First-principles data

When a Ru atom occupying an Ir lattice site (Ru_{Ir}) in strontium iridium cobalt silicide (Sr₂IrCoSi₂) [No. 115] (1 out of 4) is calculated with HSE06, the density of states within about 0.4 eV of the Fermi energy is 0.430 states/eV per atom.
When an As atom occupying a P lattice site (As_{P}) (site 1 of 2) in La₄SbP₂Se [No. 10] (1 out of 8) is calculated with MS-PBEl, the density of states within about 0.4 eV of the Fermi energy is 0.304 states/eV per atom.
We ran r²SCAN on a neutral Ba self-interstitial (Baᵢ) in intermetallic Ba₂PtZn₃Ga₄ [No. 115] (supercell of 30 atoms) and found that its density of states within about 0.4 eV of the Fermi energy is 0.467 states/eV per atom.
We ran HSE06 on molybdenum aluminum carbide (Mo₂AlC) [No. 160] and found that its density of states within about 0.4 eV of the Fermi energy is 0.412 states/eV per atom.
We ran r2SCAN+SOC on intermetallic W₂Ru₄IrPt [No. 38] and found that its density of states within about 0.4 eV of the Fermi energy is 0.532 states/eV per atom and its energy of mixing ΔE_mix (reference states: WRu₂Ir and WRu₂Pt, both in space group Cmcm) is -4.039 meV/atom.
When a neutral Cu-on-Ag antisite (next to 6 Ag, 2 Al and 4 Cu) in Ag2CuAl2 [Imm2] (35-atom cell) is calculated with r2SCAN+SOC, the density of states within about 0.4 eV of the Fermi energy is 0.295 states/eV per atom.
We ran HSE06 on a Pd atom occupying a Ta lattice site (Pd_{Ta}) in θ-TaN [No. 187] (Pd doping level: 5.56%) (remark: doubtful: the cell isn't fully relaxed) and found that its density of states within about 0.4 eV of the Fermi energy is 0.092 states/eV per atom.
When molybdenum aluminum sulfide (Mo₄AlS₈) [No. 216] is calculated with r²SCAN, the density of states within about 0.4 eV of the Fermi energy is 0.433 states/eV per atom, the spin polarization around the Fermi energy is -28.23 % and the highest spin magnetic moment among all atomic sites is 0.222 μ_B.
When intermetallic MgScCu₂Ga₂ [No. 164] is calculated with PBEsol, the density of states within about 0.4 eV of the Fermi energy is 0.423 states/eV per atom.
When a neutral Ge-on-Sn antisite (Ge_{Sn}) (next to 2 Ge and 2 Sn) in ordered Sn₀.₃₇₅Si₀.₁₂₅Ge₀.₅ [No. 38] (supercell of 32 atoms) is calculated with r2SCAN+D3(BJ), the density of states within about 0.4 eV of the Fermi energy is 0.063 states/eV per atom.
We ran r²SCAN on a neutral V-on-Al antisite in V3AlC2 [P63/mmc] (48-atom cell) and found that its density of states within about 0.4 eV of the Fermi energy is 0.513 states/eV per atom.
When a Cd atom occupying a Zn lattice site (Cd_{Zn}) in intermetallic Mg₂ScZn [No. 99] (1 out of 8) is calculated with HSE06, the density of states within about 0.4 eV of the Fermi energy is 0.493 states/eV per atom.
When B2 YbZn [No. 221] is calculated with HSE06, the density of states within about 0.4 eV of the Fermi energy is 0.552 states/eV per atom.
When a neutral Co vacancy (V_{Co}) (next to 4 Co and 8 Cu) in intermetallic CoNiCu [No. 99] (supercell of 54 atoms) is calculated with r²SCAN, the density of states within about 0.4 eV of the Fermi energy is 0.902 states/eV per atom, the spin polarization around the Fermi energy is -65.11 %, the total spin moment per cell is 42.59 μ_B and the highest spin magnetic moment among all atomic sites is 2.003 μ_B.
We ran PBEsol on intermetallic Fe₅Pt₄ [No. 139] and found that its density of states within about 0.4 eV of the Fermi energy is 1.070 states/eV per atom, its spin polarization around the Fermi energy is -33.40 % and its highest spin magnetic moment among all atomic sites is 2.741 μ_B.
When a neutral Cu vacancy (V_{Cu}) in intermetallic InAuCuBi [No. 156] (supercell of 36 atoms) is calculated with r2SCAN+SOC, the density of states within about 0.4 eV of the Fermi energy is 0.357 states/eV per atom.
When a neutral Ga vacancy (V_{Ga}) in intermetallic BaIr₂GaSn [No. 129] (supercell of 30 atoms) is calculated with HISS, the density of states within about 0.4 eV of the Fermi energy is 0.312 states/eV per atom.
We ran r²SCAN on an Ag atom occupying an Au lattice site (Ag_{Au}) in intermetallic AuCu₂ [No. 194] (Ag doping level: 8.33%) and found that its density of states within about 0.4 eV of the Fermi energy is 0.302 states/eV per atom.
When zirconium titanium nitride (ZrTi₂N) [No. 65] is calculated with GAM, the density of states within about 0.4 eV of the Fermi energy is 0.593 states/eV per atom.
When Co substituting for Ni in IrNi3Si4 [R3] (1 in 12) is calculated with r²SCAN, the density of states within about 0.4 eV of the Fermi energy is 0.266 states/eV per atom.
When barium aluminum oxide (Ba₃AlO₅) [No. 140] is calculated with optB86b-vdW, the density of states within about 0.4 eV of the Fermi energy is 0.844 states/eV per atom.
When an Ag atom occupying a Pt lattice site (Ag_{Pt}) (12-fold site) in platinum indium germanide (Pt₅InGe) [No. 123] (1 out of 20) is calculated with r2SCAN+SOC, the density of states within about 0.4 eV of the Fermi energy is 0.363 states/eV per atom.
When a Si atom occupying a Zn lattice site (Si_{Zn}) (12-fold site) in zirconium zinc nitride (Zr₃Zn₃N) [No. 227] (1 out of 12) is calculated with r2SCAN+D3(BJ)-ATM, the density of states within about 0.4 eV of the Fermi energy is 0.576 states/eV per atom.
We ran rev-vdW-DF2 on ordered ZrI₂Br₀.₇₅Cl₀.₂₅ [No. 8] and found that its density of states within about 0.4 eV of the Fermi energy is 0.603 states/eV per atom and its energy of mixing ΔE_mix (reference states: ZrI₂Cl and ZrI₂Br, both in space group Amm2) is 0.169 meV/atom.
When a neutral Sn vacancy (V_{Sn}) in intermetallic Ti₆PtSn [No. 200] (supercell of 32 atoms) is calculated with PBEsol, the density of states within about 0.4 eV of the Fermi energy is 1.276 states/eV per atom.
We ran HSE06 on a Zn atom occupying a Nb lattice site (Zn_{Nb}) in niobium oxide (NbO) [No. 221] (1 out of 12) and found that its density of states within about 0.4 eV of the Fermi energy is 0.236 states/eV per atom.
We ran PBEsol+SOC on a Pt atom occupying an In lattice site (Pt_{In}) in L12 Ag₃In (1 out of 8) and found that its density of states within about 0.4 eV of the Fermi energy is 0.298 states/eV per atom.
We ran optB88-vdW on A15 Ti₃Ir and found that its density of states within about 0.4 eV of the Fermi energy is 1.372 states/eV per atom.
When a Zr atom occupying a Ti lattice site (Zr_{Ti}) (site 3 of 3) in hafnium niobium titanium carbide (HfNbTi₃C₅) [No. 160] (1 out of 12) is calculated with r2SCAN+SOC, the density of states within about 0.4 eV of the Fermi energy is 0.212 states/eV per atom.
We ran r2SCAN+SOC on a neutral Au-on-Y antisite (Au_{Y}) in intermetallic Mg₃Y₃Au₂Ga [No. 189] (supercell of 27 atoms) and found that its density of states within about 0.4 eV of the Fermi energy is 0.568 states/eV per atom.
We ran PBEsol on a neutral Y vacancy (V_{Y}) (next to 5 Bi and 1 Se) in yttrium bismuth selenide (Y₅Bi₄Se) [No. 87] (supercell of 30 atoms) and found that its density of states within about 0.4 eV of the Fermi energy is 0.255 states/eV per atom.
We ran r2SCAN+SOC on a Hf atom occupying a Ta lattice site (Hf_{Ta}) in CrB-type TaB (1 out of 14) and found that its density of states within about 0.4 eV of the Fermi energy is 0.168 states/eV per atom.